| formula | space group | system | theory | remark | binding energy of interstitial S to the vacancy (positive if they attract, without zero-point energy) [eV] | binding energy of interstitial S to the vacancy (positive if they attract, with zero-point energy from r2SCAN) [eV] |
|---|---|---|---|---|---|---|
| Al1 N2 Ti1 | I4_1/amd | sulfur trapped by the aluminum vacancy, S with 2 NN N, one host atom moved: Ti_Ti → Ti_Al | PBEsol on rescaled r2SCAN geometries | not checked against measurements; the small cell strains the interstitial, raising its energy; the lone vacancy reconstructs, with one Ti atom moved from its own site to a site of Al | 1.43 | 1.43 |